Formula, Space group, System, Functional, Result
hexagonal Sm2Fe3Ge, #194, -, GGA-PBE, E_f -0.20 eV per atom
cubic potassium arsenide, #225, biaxially strained by -1% in the (110) plane, GGA-PBEsol, calculated smallest direct gap 0.726 eV